Simulation summary

| crystal | space group | case | functional | remark | result |
|---|---|---|---|---|---|
| cassiterite (tin dioxide) | - | oxygen–tin divacancy (v_O–v_Sn), charge -1, spin 1/2, about C1 symmetry, nucleus: Sn with 6 O at 1.97 to 2.10 Å, 3.82 Å from the atom with the most spin | PBEsol on HSE06 geometries | - | net spin on the atom (in its Voronoi cell) -0.001 electrons |
| silicon (Si) | - | vanadium interstitial, charge +1, spin 2, about D2d symmetry, nucleus: Si with 4 Si at 2.35 to 2.42 Å and 1 V at 2.75 Å, 2.75 Å from the atom with the most spin, mean of 2 alike | DD-PBE0 on HSE06 geometries | the ground state is unsure | net spin on the atom (in its Voronoi cell) 0.081 electrons |
| beta-silicon nitride | - | carbon interstitial, charge +1, spin 1/2, about C1 symmetry, nucleus: Si with 4 N at 1.71 to 1.89 Å, 2.74 Å from the atom with the most spin | r2SCAN on HSE06 geometries | - | net spin on the atom (in its Voronoi cell) 0.021 electrons |
| low quartz (silica) | - | fluorine-phosphorus pair (F_O–P_Si), charge -1, spin 1/2, about C1 symmetry, nucleus: P with 3 O at 1.62 to 1.74 Å and 1 Si at 2.47 Å, part of the defect and with the most spin | r2SCAN on HSE06 geometries | this charge is never the stable one | net spin on the atom (in its Voronoi cell) 0.399 electrons |
| monoclinic HfO2 | P21/c | Cr on Hf's site, charge +1, spin 1/2, about C1 symmetry, nucleus: Cr with 6 O at 1.64 to 2.22 Å, part of the defect and with the most spin | HSE06 | - | net spin on the atom (in its Voronoi cell) 1.212 electrons; net s spin on the atom (in its PAW sphere) 0.009 electrons; net p spin on the atom (in its PAW sphere) 0.014 electrons; net d spin on the atom (in its PAW sphere) 1.197 electrons |
| gallium nitride (GaN) | - | vacancy-fluorine pair (v_Ga–Fᵢ), charge -1, spin 1/2, about C1 symmetry, nucleus: F with 1 N at 1.44 Å, part of the defect, 2.51 Å from the atom with the most spin | PBEsol on HSE06 geometries | - | net spin on the atom (in its Voronoi cell) 0.032 electrons |
| zincblende SiGe | F4̄3m | carbon-vacancy pair (C_Si–v_Si), an ordered alloy, charge -1, spin 1/2, about Cs symmetry, nucleus: Si with 4 Ge at 2.39 to 2.50 Å, 4.29 Å from the atom with the most spin, mean of 2 alike | HSE06 | the ground state is unsure; may be spin-contaminated | net spin on the atom (in its Voronoi cell) -0.026 electrons; net s spin on the atom (in its PAW sphere) -0.001 electrons; net p spin on the atom (in its PAW sphere) -0.006 electrons; net d spin on the atom (in its PAW sphere) -0.001 electrons |
| 4H-silicon carbide | - | iron interstitial, 4H polytype, charge 0, spin 1, about C3v symmetry, nucleus: Si with 4 C at 1.81 to 1.89 Å, 3.86 Å from the atom with the most spin, mean of 3 alike | HSE06 | - | net spin on the atom (in its Voronoi cell) 0.001 electrons; net s spin on the atom (in its PAW sphere) 0.003 electrons; net p spin on the atom (in its PAW sphere) 0.003 electrons; net d spin on the atom (in its PAW sphere) -0.001 electrons |